First-principles data

## GeAsSe (Pnna), interstitial Ru, in the growth that favours it most, with chemical potentials relative to the elements of -1.15 eV for Ru
r2SCAN+rVV10 with HSE06 band edges results
remark: a lower state may be missing; the guest may have taken a host atom's site; not checked against measurements
formation energy E_f of the defect with charge -2 for a Fermi level at the top of the valence band: 6.58 eV

## non-crystalline InGaZnO4, O atom (bonded to 1 In, 1 Ga and 1 Zn; 3.79 Å from the defect) at an O vacancy (charge 0; the missing O was bonded to 2 In and 1 Ga; nearest metals Ga at 1.7 Å, In at 1.9 Å, In at 2.7 Å, In at 3.5 Å and In at 3.6 Å)
r²SCAN results
remark: not checked against measurements; a learned potential made the glass; with the core hole its sign may differ
O 1s binding energy shift without final-state effects, relative to the O average in the defect-free film: -0.34 eV
initial-state contribution to the O 1s binding energy shift, referenced to the same atom with no defect present: 0.15 eV

## an adatom of H on the S face on free-standing monolayer MoSSe (Janus 2H)
rev-vdW-DF2 results
charge state with the lowest formation energy at midgap EF: 1 e

## Rh (Fm-3m), Ga on Rh's site at the top of the slip by 1/6[11-2] on (111)
r²SCAN results
remark: not checked against measurements
segregation energy at the site closest to the fault plane (negative = bound): -0.102 eV
change in fault energy per 1% of sites, estimated for a dilute random solid solution: -6.5 mJ/m²

## P21/c-phase Hf0.5Zr0.5O2 with an uncompensated oxygen-vacancy concentration of 6.25% of oxygen sites, zero pressure, one Hf16Zr16O60 SQS
HSE06 results
remark: not checked against measurements
short lattice constant of the pseudocubic cell: 5.123 Å
second-longest pseudocubic lattice parameter: 5.193 Å
largest of the three pseudocubic cell lengths: 5.274 Å

## TiO2 in its anatase form, (100) film at +1% biaxial strain, space group Imma, the ideal anatase cell's axes
LDA results
remark: the same calculation in PBEsol on the r2SCAN+rVV10 structure missed its lab check
a-axis high-frequency permittivity ε∞: 6.99
ε∞ along b: 6.78
optical permittivity ε∞ along c: 6.29

## clean Cu(111), reaction Ru(EtCp)2 → C14H17Ru* + H* (by C-H scission; Ru(EtCp)2 = bis(ethylcyclopentadienyl)ruthenium) at a full inhibitor layer of 1-octanethiol (bound by OctSH → C8H17S* + ½ H2; 6.1 per nm²), surface cell area 1.48 nm², p = 10 Pa
transition-state theory on r2SCAN+rVV10 results
remark: not checked against measurements; a structure isn't fully relaxed; a surface atom is drawn up, over an unknown barrier; from a constrained structure, not a true saddle; the final products' energy is unknown; with estimated vibrations
base-10 logarithm of the per-site net rate in s⁻¹ at 150 °C, assuming no competing reactions: -106.7
base-10 logarithm of the per-site net rate in s⁻¹ at 250 °C, assuming no competing reactions: -86.4
base-10 logarithm of the per-site net rate in s⁻¹ at 350 °C, assuming no competing reactions: -72.6

## aniline adsorbed on hydroxylated monoclinic HfO2(-111), with 2.3 terminal OH, 2.3 bridging OH and 2.3 H2O per nm², coverage 0.76 × 10¹⁴ cm⁻², molecular state
rev-vdW-DF2//r2SCAN+rVV10 results
remark: not checked against measurements
adsorption energy (negative if bound): -1.13 eV

## rutile cell of 8 TiO2 formula units with 2 Ti replaced with La and 1 O atom removed, lowest-energy arrangement considered, (101) film with in-plane lattice parameters fixed to those of SnO2, SG P1
r2SCAN+rVV10 results
remark: not checked against measurements; the rutile cell is probably only metastable; the rutile cell is partly reconstructed; for one orientation of the dopants
ΔE_strain relative to the unstrained structure: 48.4 meV per formula unit
avg. in-plane stress (tensile +, compressive −): -5.2 GPa
in-plane strain imposed via the basal lattice parameter (positive = tensile): -4.84 %
in-plane strain εc imposed through lattice constant c (tensile > 0): 3.64 %

## trigonal Te (P3121), interstitial W
r2SCAN+rVV10 results
minimum W–Te interatomic distance in charge state +3: 2.59 Å
minimum W–Te interatomic distance in charge state +1: 2.62 Å
minimum W–Te interatomic distance in charge state -1: 2.56 Å

## Ti(HBr)(NH2)Br adsorbed on N/Ti-terminated TiN(100)
rev-vdW-DF2 results
remark: some starts fell apart, so it may be short-lived
d(Ti_ads–N_surf), shortest: 1.92 Å
shortest Ti_ads–Ti_surf distance: 2.78 Å
d(Br_ads–Ti_surf), shortest: 2.81 Å
d(N_ads–Ti_surf), shortest: 2.22 Å
maximum Ti–Br bond distance in the adsorbate: 2.61 Å
length of the Br–H bond in the adsorbed state: 1.56 Å

## NiSi (Pnma), (100) slab, outer planes as cut: Ni/Ni/Si/Si at depths of 0.0/0.1/1.0/1.7 Å, axes: 5.2 × 3.4 × 5.6 Å
r2SCAN+rVV10//rev-vdW-DF2 results
remark: not checked against measurements
work function: 4.83 eV
experiment: NiSi (Pnma): work function = 4.84 eV (approximate value)

## perovskite-phase SrHfO3, film orientation: (111), biaxial strain: +2%, SG: P21/c, axes: pseudocubic, a ≤ b ≤ c
GGA-PBEsol results
remark: the same calculation in PBEsol on the r2SCAN+rVV10 structure missed its lab check
a-axis high-frequency permittivity ε∞: 4.45
ε∞ along b: 4.45
optical permittivity ε∞ along c: 4.43

## bare Mo(110), reaction Mo(NtBu)2(NMe2)2 → Mo(NtBu)2(NMe2)* + NMe2* (Mo(NtBu)2(NMe2)2 = bis(tert-butylimido)bis(dimethylamido)molybdenum) at a full inhibitor layer of trimethoxy(propyl)silane (bound by Si(nPr)(OMe)3 → SiC5H13O2* + CH2O* + ½ H2; 2.0 per nm²), less one molecule per cell,, 1.54 nm² cell, gas at 10 Pa
transition-state theory on rev-vdW-DF2//r2SCAN+rVV10 results
remark: not checked against measurements; from a constrained structure, not a true saddle; the inhibitors move aside, over an unknown barrier; the top may be a constrained point on the way into the layer; with estimated vibrations
log10 of the rate constant from the adsorbed state in s⁻¹ at 250 °C: -11.5

## the reaction RuO* → Ru* + O* on Ru(10-15)
r2SCAN+rVV10//rev-vdW-DF2 results
remark: this method puts whole depositions too far uphill
energy of reaction with all species adsorbed separately: -0.02 eV

## TaI2* → TaI* + I* on the Al-terminated Al3Ta(110) surface
rev-vdW-DF2 results
remark: this method puts whole depositions too far uphill
energy of reaction with all species adsorbed separately: 0.52 eV

## zinc blende GaN co-doped with 25% Zn and 25% Zr on the cation sites, zero pressure, one Ga24Zn12Zr12N48 SQS
r2SCAN+rVV10 results
CN_eff(Ga): 3.9
average bond distance of Ga to its bonded neighbors: 1.957 Å
CN_eff(Zr): 4.0
average bond distance of Zr to its bonded neighbors: 2.064 Å
CN_eff(Zn): 3.9
average bond distance of Zn to its bonded neighbors: 2.040 Å

## HfO2:Al,Ta (6.25 and 6.25 cat%, respectively) in the monoclinic P21/c phase, zero pressure, one Hf28Al2Ta2O64 SQS
r2SCAN+rVV10 results
density ρ: 9.883 g cm⁻³
effective polar vibrational mode frequency: 343 cm^-1

## methylated amorphous SiO2 with 2.8 Si-CH3/nm² and 1.4 OH/nm² (model of SiOCH), reaction OH* + PhCOOH → C7H5O2* + H2O (PhCOOH = benzoic acid), A = 1.45 nm² per cell
r2SCAN+rVV10 results
remark: not checked against measurements; one patch of a glass that a learned potential made; the slab may have a lower form
ΔEr for forming the adsorbed products from the non-interacting reactants: -0.53 eV
energy of the separated products relative to the separated reactants: -0.04 eV
desorption energy of the gaseous by-product: 0.48 eV

## Si(100)(2×1) with 0.5 ML OH and 0.5 ML H paired on each dimer, with OH confined to one side of the row, C atom (in a molecule with no bond to the surface; bonded to 3 H and Si; one of 3 alike) of intact adsorbed SiMe3(NMe2), at a coverage of 0.85/nm²
PBEsol ΔSCF on r2SCAN+rVV10 geometries results
remark: its lab check passed, but had no case like this
C 1s core ionization energy (relative to the vacuum level of the surface with no adsorbate, calibrated using one experimental peak): 289.17 eV

## Si–N bond scission by aqueous HF in the presence of H3O⁺ for the SiH2(NH2)–NHSiH3 cluster model of H-rich SiN_x or polysilazane, extra explicit H2O: 3, etchant: 1 mol/L, preassociated, mechanism: associative
LC-ωPBE-D3(BJ)/SMD//B3LYP-D4 results
remark: this method missed its lab check; in ωB97M-V/SMD it lies below a neighboring minimum, so is no barrier from that side
ΔG_TS4 relative to the sum of the isolated reactants (H transfer, T = 25 °C): -75.3 kJ/mol

## tetragonal ZrO2 in P42/nmc with Nb at 12.5% of the cation sites and cation vacancies at 3.12% of the cation sites for charge neutrality, zero pressure, one Zr27Nb4O64 SQS
r²SCAN results
remark: not checked against measurements
short lattice constant of the pseudocubic cell: 5.071 Å
second-longest pseudocubic lattice parameter: 5.087 Å
largest of the three pseudocubic cell lengths: 5.255 Å

## bare W(110), MoF6 adsorbed on a full inhibitor layer of trimethoxy(propyl)silane (bound by Si(nPr)(OMe)3 → SiC5H13O2* + CH2O* + ½ H2; 2.0 per nm²), 1.48 nm² cell, gas at 10 Pa
transition-state theory on r2SCAN+rVV10 results
remark: not checked against measurements; the adsorbed precursor is ionized, so this holds only at about one per cell; with estimated vibrations
log10(θ) at adsorption-desorption equilibrium for the intact molecule, 400 °C, reactions ignored: 0.0

## gaseous BH2(NEtMe)⁺, doublet, cation of: (ethylmethylamino)borane
ωB97X-D3(BJ) results
Hirshfeld charge of the boron atom: 0.30 e
Hirshfeld charge q per single-atom H ligand on the central B: 0.00 e
Hirshfeld charge on the NEtMe ligand: 0.71 e
Hirshfeld ρs(B): 0.08
Hirshfeld spin on each terminal H bound directly to the central B: 0.02
ethylmethylamido Hirshfeld spin population: 0.88

## non-crystalline Al2O3 with 7.2 surface OH groups per square nanometer, reaction WF6 → WF5* + F* at a full inhibitor layer of aniline (bound by aniline + OH* → C6H6N* + H2O; 4.5 per nm²), less one molecule per cell,, surface cell area 1.11 nm², p = 10 Pa
transition-state theory on r2SCAN+rVV10 results
remark: not checked against measurements; an unconfirmed saddle; one patch of a glass that a learned potential made; the product can fall back, so it assumes a further step that takes 1 s; the slab has a lower form; with estimated vibrations
base-10 logarithm of the per-site net rate in s⁻¹ at 250 °C, assuming no competing reactions: -10.0
base-10 logarithm of the per-site net rate in s⁻¹ at 400 °C, assuming no competing reactions: -10.4
base-10 logarithm of the per-site net rate in s⁻¹ at 550 °C, assuming no competing reactions: -10.9

## the aqueous cleavage of the Si-Ge bond of Si(GeH3)2(OH)-GeH3 (a cluster model of SiGe) by water, 3 further explicit waters, in pure water, associative path
PBE0-D3(BJ)/SMD//B3LYP-D4 results
remark: this method missed its lab check
relative Gibbs energy of the pre-reactive complex (25 °C, separated reactants as zero): 7.3 kJ/mol
ΔG(INT1, adduct) at 25 °C relative to separated reactants: 78.7 kJ/mol
free energy of the hydrogen-transfer transition state TS2 with respect to the isolated reactants at 25 °C: 89.6 kJ/mol
Gibbs free energy change from the separated reactants to the second intermediate, an adduct, at 25 °C: 88.9 kJ/mol
ΔG(TS3, Si–Ge cleavage + H transfer) vs. separated reactants at 25 °C: 89.1 kJ/mol
free-energy change for forming the third intermediate (cleaved bond, new group at the reaction centre) from the separated reactants at 25 °C: 69.9 kJ/mol

## a shorted capacitor of tetragonal (P4mm) PbTiO3 (001) between Cu(001) electrodes, 17 cation planes thick, ending in PbO, fcc Cu strained to fit the film, abrupt single-domain model
RPBE on r2SCAN+rVV10 geometries results
remark: not checked against measurements; the electrode is strained by up to 8.7%; a band edge is near the Fermi level in r2SCAN+rVV10, so carriers may spill into the film
out-of-plane electric field in the film (negative when opposite to the polarization): -3.2 MV/cm

## amorphous Si3N4 with 4.3 NH2 and 4.3 NH per nm², bis(2,4-dimethylpentadienyl)ruthenium adsorbed on a full inhibitor layer of acetic acid (bound by AcOH + NH2* → C2H3O2* + NH3; 4.3 per nm²), less one molecule per cell,, 1.16 nm² cell, gas at 10 Pa
transition-state theory on optB88-vdW//r2SCAN+rVV10 results
remark: not checked against measurements; one patch of a glass that a learned potential made; the slab has a lower form; with estimated vibrations
log10(θ) at adsorption-desorption equilibrium for the intact molecule, 250 °C, reactions ignored: -5.5

## dissociation of adsorbed SiH3I into adsorbed SiH3 and an adsorbed I atom on Si-terminated MnP-type RhSi(011) (axes b < a < c)
RPBE//rev-vdW-DF2 results
remark: not checked against measurements; a pose with a barely broken bond is lower
energy of reaction with all species adsorbed separately: -0.79 eV

## ZrO2, tetragonal, S.G. P42/nmc, cation sites 3.12% Sc and 3.12% Ta, zero pressure, one Zr30ScTaO64 SQS
HSE06 results
remark: not checked against measurements
short lattice constant of the pseudocubic cell: 5.070 Å
second-longest pseudocubic lattice parameter: 5.071 Å
largest of the three pseudocubic cell lengths: 5.202 Å

## 4H-SiC, F incorporated on the C sublattice next to a vacancy on the C sublattice, 4H polytype, charge -1, on the C site with 4 Si at 1.89 Å, atom: C with 4 Si at 1.85 to 2.20 Å, 2.8 Å from the defect
r2SCAN ΔSCF results
remark: such values missed their lab check
C 1s core-level shift relative to the same site in the perfect crystal: -0.86 eV
ΔEB(C 1s) relative to the perfect-crystal C site average: -0.89 eV
initial-state component of the carbon 1s XPS chemical shift, referenced to the same crystallographic site in the defect-free host: -0.51 eV
screening contribution to the C 1s binding-energy shift with respect to the corresponding site in the pristine crystal: -0.35 eV

## rutile-structured TiO2 with Al-for-Ti and F-for-O substitutions (1 and 1, respectively, per 8-f.u. supercell), film orientation: (001), biaxial strain: 0%, space group: Cm, configuration: lowest in energy found, axes: ideal rutile with a ≤ b, conditions: single domain, 0 K, fixed strain
r2SCAN+rVV10 with PBEsol's Born charges and ε∞ results
remark: this method missed its lab check; undoped rutile TiO2 comes out much too soft
through-thickness large-signal dielectric constant κ for a ±1 MV/cm field swing: 111
out-of-plane ΔP at 1 MV/cm (stiffer polarity): 9.14 μC/cm²
electrostatic energy density stored at 1 MV/cm in the dielectrically stiffer direction along the film normal: 4.32 J/cm³